DFT results

Compound, System, Functional, Remark, Ti 2p3/2 relative binding energy (substrate line set to zero) [eV]
hydroxylated (001) face of anatase-phase TiO2 bearing 4.7 terminal OH groups per square nanometer, "surface Ti atom (bonded to 6 O; 1.4 Å below the adsorbate-free surface's top heavy atom) beside intact adsorbed Si(nPr)(OMe)3, surface coverage 0.78 nm⁻²", HSE06 ΔSCF on r2SCAN+rVV10 geometries, "its lab check passed, but had no case like this; the real surface's full reconstruction is left out; less sure for a transition metal in a compound", -0.25